Calculated properties

compound, space group, case, theory, result
TiTa3N4, "Pm-3m, no. 221", 4f7/2 core orbital of tantalum, HSE06, binding energy from the Fermi level 23.94 eV
Y2Pt2Sn, "C2/c, no. 15", "4f core orbital of platinum, reference: platinum, in space group 225", r2SCAN, binding energy from the Fermi level 71.99 eV; binding energy shift 0.92 eV; initial state part of the shift 0.24 eV; screening part of the shift 0.67 eV
D022 TiAl3, "I4/mmm, no. 139", "2p core orbital of aluminum, reference: aluminium, in space group 225", r2SCAN, binding energy from the Fermi level 71.96 eV; binding energy shift -0.74 eV; initial state part of the shift -0.94 eV; screening part of the shift 0.20 eV
cubic SrVO3, "Pm-3m, no. 221", 2p3/2 core orbital of vanadium, r2SCAN+U, binding energy from the Fermi level 515.06 eV
V3B2, "P4/mbm, no. 127", "1s core orbital of boron, reference: ZrB2, in space group 191", r2SCAN, binding energy from the Fermi level 186.63 eV; binding energy shift -1.27 eV; initial state part of the shift -1.02 eV; screening part of the shift -0.25 eV
Pd2Sn, "Pnma, no. 62", "3d core orbital of tin, reference: white tin, in space group 141", r2SCAN, binding energy from the Fermi level 485.28 eV; binding energy shift 0.38 eV; initial state part of the shift 0.16 eV; screening part of the shift 0.22 eV
Ca5Ir3O12, P-62m, "O 1s core level, reference: IrO2, in space group 136", r2SCAN, binding energy from the Fermi level 528.79 eV; binding energy shift -1.21 eV; initial state part of the shift -1.47 eV; screening part of the shift 0.26 eV
WAl5, "P6322, no. 182", 2p3/2 core orbital of aluminum, HSE06, binding energy from the Fermi level 72.84 eV
Mn2Ge, "P63/mmc, no. 194", "3d core orbital of germanium, reference: germanium, in space group 227", r2SCAN, binding energy from the Fermi level 28.90 eV; binding energy shift -0.46 eV; initial state part of the shift -0.10 eV; screening part of the shift -0.36 eV
ScAuGe, "P63mc, no. 186", "3d core orbital of germanium, reference: germanium, in space group 227", r2SCAN, binding energy from the Fermi level 29.56 eV; binding energy shift 0.20 eV; initial state part of the shift 0.41 eV; screening part of the shift -0.22 eV
Sm5Si3C, P63/mcm, "C 1s core level, reference: graphite, in space group 194", r2SCAN, binding energy from the Fermi level 280.69 eV; binding energy shift -3.71 eV; initial state part of the shift -1.94 eV; screening part of the shift -1.77 eV
Ni3PtSi4, P21/m, "Si 2p core level, reference: silicon, in space group 227", r2SCAN, binding energy from the Fermi level 99.54 eV; binding energy shift 0.75 eV; initial state part of the shift 1.12 eV; screening part of the shift -0.38 eV
Y2TaPd9, "P4/mmm, no. 123", "4f core orbital of tantalum, reference: tantalum, in space group 229", r2SCAN, binding energy from the Fermi level 24.10 eV; binding energy shift 2.50 eV; initial state part of the shift 2.49 eV; screening part of the shift 0.01 eV
WNi4, I4/m, "W 4f core level, reference: tungsten, in space group 229", r2SCAN, binding energy from the Fermi level 31.43 eV; binding energy shift 0.03 eV; initial state part of the shift 0.20 eV; screening part of the shift -0.18 eV
Pt5Al3, "Pbam, no. 55", "2p core orbital of aluminum, reference: aluminium, in space group 225", r2SCAN, binding energy from the Fermi level 73.39 eV; binding energy shift 0.69 eV; initial state part of the shift 0.20 eV; screening part of the shift 0.49 eV
In3S4, "Fd-3m, no. 227", 3d5/2 core orbital of indium, HSE06, binding energy from the Fermi level 442.09 eV
U20Si16C3, P6/mmm, "C 1s core level, reference: graphite, in space group 194", r2SCAN, binding energy from the Fermi level 281.68 eV; binding energy shift -2.72 eV; initial state part of the shift -1.17 eV; screening part of the shift -1.55 eV
Nb3Te, Pm-3n, Nb 3d5/2 core level, HSE06, binding energy from the Fermi level 201.84 eV
Ca2Pt2Al, "C2/c, no. 15", "2p core orbital of calcium, reference: calcium, in space group 225", r2SCAN, binding energy from the Fermi level 345.50 eV; binding energy shift -0.70 eV; initial state part of the shift -1.32 eV; screening part of the shift 0.62 eV
layered perovskite Sr2RuO4, -, "1s core orbital of oxygen, reference: IrO2, in space group 136", r2SCAN, binding energy from the Fermi level 529.07 eV; binding energy shift -0.93 eV; initial state part of the shift -1.41 eV; screening part of the shift 0.48 eV
NiCu3, "Pm-3m, no. 221", "2p core orbital of nickel, reference: NiAl, in space group 221", r2SCAN, binding energy from the Fermi level 851.69 eV; binding energy shift -1.11 eV; initial state part of the shift -0.89 eV; screening part of the shift -0.22 eV
Y3WB7, "Cmcm, no. 63", "3d core orbital of yttrium, reference: yttrium, in space group 194", r2SCAN, binding energy from the Fermi level 154.82 eV; binding energy shift -0.98 eV; initial state part of the shift -1.60 eV; screening part of the shift 0.62 eV
ZrSnTe, "P4/nmm, no. 129", "3d core orbital of zirconium, reference: zirconium, in space group 194", r2SCAN, binding energy from the Fermi level 180.11 eV; binding energy shift 1.31 eV; initial state part of the shift 1.41 eV; screening part of the shift -0.10 eV
YTi2Al20, "Fd-3m, no. 227", "3d core orbital of yttrium, reference: yttrium, in space group 194", r2SCAN, binding energy from the Fermi level 156.29 eV; binding energy shift 0.49 eV; initial state part of the shift 0.25 eV; screening part of the shift 0.24 eV